compound; symmetry; system; method; remark; result
Hf2NiCu3AlGa; P3m1; +2.25% (0001) biaxial strain; DFT (PBEsol); -; atomic volume 15.1 Å^3/atom
TeSe2; Pa-3; -; DFT-LDA; -; DOS near EF (about ±0.4 eV) 0.436 states/eV per atom
PPbF7; P-1; -; DFT-LDA; doubtful; hole effective mass (harmonic mean over directions) 3.152 mₑ
MgVO3; R-3; spins ferromagnetic; HSE06 hybrid DFT; -; ΔEf -2.69 eV/atom
MgSnSSe; P63mc; -; vdW-DF-cx; doubtful: it includes the strain energy of another functional's geometry; ΔEf -0.86 eV/atom
Li2TaO3; C2/m; Imm2 order; DFT-LDA; -; DOS near EF (about ±0.4 eV) 0.187 states/eV per atom
Sn3Ge3SeS3Te2; P1; -; HSE06 hybrid DFT; -; theoretical band gap 0.27 eV
La2Pt3Ag3; Amm2; under biaxial strain of +3.6% in the (001) plane, other dimensions fixed; r2SCAN meta-GGA; -; "mean nearest-neighbor separation 2.903 Å; minimum first-shell distance around Ag 2.854 Å; longest Ag–neighbour distance in the first coordination sphere 3.624 Å"
Ta2CrPd9; P4/mmm; -; r2SCAN meta-GGA; -; ΔEf -0.39 eV/atom
V2WS4Te2; P3m1; on the lattice of Ta2WS4Te2; HSE06+D3(BJ); -; theoretical band gap 0.00 eV
VPt5; P4/mmm; -; r2SCAN meta-GGA; -; DOS near EF (about ±0.2 eV) 1.115 states/eV per atom
Tl2MgBr2Cl2; I4/mmm; -; HSE06 hybrid DFT; -; "density 5.226 g/cm^3; mean nearest-neighbor separation 2.808 Å; lattice constant a 4.982 Å; c 16.99 Å; ⟨dNN⟩ (Tl site, 9-fold coordination) 3.487 Å"